1. tetragonal rutile SnO2, -0.8% uniaxial strain along [110]: HSE06 hybrid DFT a-axis lattice constant 4.734 angstrom, lattice constant c 3.199 angstrom, calculated density 6.982 g/cc, average nearest-neighbor distance ⟨d_NN⟩ 2.049 angstrom, shortest center-to-vertex distance in the O coordination polyhedron 2.043 angstrom, maximum first-shell bond length around oxygen 2.063 angstrom; vs lab value: unstrained SnO2 (cassiterite, P42/mnm): a = 4.73, c = 3.18 Å; unstrained SnO2 (tetragonal, P42/mnm): density 6950 kg/m³ (293 K)
2. Pd4AuAl (space group P-1): r2SCAN meta-GGA a-axis lattice constant 3.768 angstrom, unit-cell edge length b 4.807 angstrom, lattice constant c 5.707 angstrom, calculated density 11.91 g/cc, average nearest-neighbor distance ⟨d_NN⟩ 2.706 angstrom, average distance from Al to its 12 nearest neighbors 2.752 angstrom
3. Ti2CO (space group I41/amd): r2SCAN meta-GGA a-axis lattice constant 4.274 angstrom, lattice constant c 8.726 angstrom, calculated density 5.156 g/cc, average nearest-neighbor distance ⟨d_NN⟩ 2.078 angstrom
4. In5GaP5As (space group P3m1): r2SCAN meta-GGA a-axis lattice constant 4.147 angstrom, lattice constant c 20.36 angstrom, calculated density 4.783 g/cc, average nearest-neighbor distance ⟨d_NN⟩ 2.515 angstrom
5. NbVC (space group P21/m): r2SCAN meta-GGA a-axis lattice constant 4.787 angstrom, unit-cell edge length b 3.013 angstrom, lattice constant c 5.224 angstrom, calculated density 6.871 g/cc, average nearest-neighbor distance ⟨d_NN⟩ 2.087 angstrom, interaxial angle β in the conventional cell 91.32 deg
6. Ba2CuO3 (space group Immm): r2SCAN meta-GGA a-axis lattice constant 3.801 angstrom, unit-cell edge length b 4.117 angstrom, lattice constant c 13.05 angstrom, calculated density 6.280 g/cc, average nearest-neighbor distance ⟨d_NN⟩ 2.196 angstrom, average distance from Cu to its 4 nearest neighbors 1.987 angstrom
7. MgHg3RhNi (space group C2/m), at 8 GPa: r2SCAN meta-GGA a-axis lattice constant 5.726 angstrom, unit-cell edge length b 8.929 angstrom, lattice constant c 5.110 angstrom, calculated density 11.74 g/cc, average nearest-neighbor distance ⟨d_NN⟩ 2.587 angstrom, shortest center-to-vertex distance in the Ni coordination polyhedron 2.555 angstrom
8. Au3InSb2 (space group I4/mmm): r2SCAN meta-GGA a-axis lattice constant 3.974 angstrom, lattice constant c 17.62 angstrom, calculated density 11.33 g/cc, average nearest-neighbor distance ⟨d_NN⟩ 2.780 angstrom
9. MnRuAs4 (space group P2/m): DFT (PBEsol) a-axis lattice constant 5.384 angstrom, unit-cell edge length b 2.915 angstrom, lattice constant c 6.104 angstrom, calculated density 7.899 g/cc, average nearest-neighbor distance ⟨d_NN⟩ 2.395 angstrom, interaxial angle β in the conventional cell 90.45 deg
10. HfTi3N2 (space group Imma): r2SCAN meta-GGA a-axis lattice constant 6.168 angstrom, unit-cell edge length b 6.996 angstrom, lattice constant c 7.271 angstrom, calculated density 7.412 g/cc, average nearest-neighbor distance ⟨d_NN⟩ 2.097 angstrom
11. VPd7 (space group I4/mmm), -1% uniaxial strain along [110]: r2SCAN meta-GGA a-axis lattice constant 3.886 angstrom, lattice constant c 15.42 angstrom, calculated density 11.35 g/cc, average nearest-neighbor distance ⟨d_NN⟩ 2.687 angstrom, shortest center-to-vertex distance in the V coordination polyhedron 2.672 angstrom, maximum first-shell bond length around vanadium 2.762 angstrom
12. Pd2In3 (space group P-3m1): r2SCAN meta-GGA a-axis lattice constant 4.553 angstrom, lattice constant c 5.562 angstrom, calculated density 9.266 g/cc, average nearest-neighbor distance ⟨d_NN⟩ 2.756 angstrom; vs lab value: a = 4.52, c = 5.49 Å (D5_13)
13. reidite (ZrSiO4): r2SCAN meta-GGA a-axis lattice constant 4.738 angstrom, lattice constant c 10.53 angstrom, calculated density 5.147 g/cc, average nearest-neighbor distance ⟨d_NN⟩ 1.732 angstrom; vs lab value: a = 4.73, c = 10.48 Å (scheelite-type, high-pressure phase), density 5.16 g/cm³ (reidite, scheelite type)
14. MoN2 (space group P-6m2): r2SCAN meta-GGA a-axis lattice constant 2.910 angstrom, lattice constant c 3.881 angstrom, calculated density 7.235 g/cc, average nearest-neighbor distance ⟨d_NN⟩ 1.626 angstrom, shortest center-to-vertex distance in the Mo coordination polyhedron 2.090 angstrom, maximum first-shell bond length around molybdenum 2.090 angstrom
15. Ca2PtO4 (space group Imma): r2SCAN meta-GGA a-axis lattice constant 6.401 angstrom, unit-cell edge length b 6.583 angstrom, lattice constant c 9.353 angstrom, calculated density 5.717 g/cc, average nearest-neighbor distance ⟨d_NN⟩ 2.093 angstrom
16. Sc2MnAgC (space group P4/mmm), +1.5% uniaxial strain along [001]: r2SCAN meta-GGA a-axis lattice constant 4.558 angstrom, lattice constant c 3.954 angstrom, calculated density 5.351 g/cc, average nearest-neighbor distance ⟨d_NN⟩ 2.306 angstrom, shortest center-to-vertex distance in the Mn coordination polyhedron 1.977 angstrom, maximum first-shell bond length around manganese 1.977 angstrom